Calculated properties

crystal, case, functional, closest O(ads)–Ru(surf) contact [Å], closest C(ads)–Ru(surf) contact [Å], longest O-C bond length in the adsorbate [Å], O–H bond distance in the adsorbate [Å]
COOH on the DMBD-covered Ru(10-15) surface (1.2 DMBD nm⁻²), "1.69 nm² cell, dmbd: 2,3-dimethylbutadiene", rev-vdW-DF2, 2.12, 2.04, 1.35, 0.98